nickel silicide NiSi2 [Fm-3m], ruthenium diffusion via vacancies, substitutional on the Ni site, paired with V_Ni by RPBE on r2SCAN geometries (remark: not checked against measurements) -> impurity–vacancy binding energy (positive if attractive) 0.02 eV